DFT results

Q: What does PBEsol give for K2NiF4-type distrontium stannate [No. 139] ((001)-plane biaxial strain: -0.5%)?
A: The conduction-band effective mass is 0.35 m_0.

Task: estimate the PBE result for trigonal SrZn<sub>2</sub>P<sub>2</sub> [No. 164].
Answer: conduction-band effective mass 0.33 m_0

Task: estimate the PBE result for Ge2ZrTiO6 [I4mm].
Answer: conduction-band effective mass 0.43 m_0

Q: What does optB88-vdW give for HfZrSe4 [P21/m]?
A: The conduction-band effective mass is 0.35 m_0.

Task: estimate the LDA result for monoclinic YInAl<sub>2</sub>N<sub>4</sub> [No. 12].
Answer: conduction-band effective mass 0.48 m_0

Task: estimate the PBE result for trigonal BaSr<sub>2</sub>Ti<sub>3</sub>O<sub>9</sub> [No. 164] ((0001) in-plane biaxial strain of +2%, no out-of-plane cell relaxation).
Answer: conduction-band effective mass 0.61 m_0

Q: What does PBE give for rhombohedral Mg<sub>6</sub>ZnS<sub>7</sub> [No. 166] ([0001] axis strained by +1.5%, remaining dimensions unchanged)?
A: The conduction-band effective mass is 0.41 m_0.

Task: estimate the SCAN result for rhombohedral GeSi<sub>4</sub> [No. 160] ([0001] axis strained uniaxially by +3%).
Answer: conduction-band effective mass 0.28 m_0